Calculated properties

compound	space group	functional	conduction-band effective mass [mₑ]
Cs2HgSnTe4	I-42m	SG4	0.36